DFT results

Task: estimate the DFT (LDA) result for perovskite BaTiO3 with 5 Sn for Ti in 8 formula units (one quasi-random cell, stress-free) (remark: not checked against measurements).
Answer: total energy relative to the perovskite end members (0.375 BaTiO₃ + 0.625 BaSnO₃) -1.1 meV per formula unit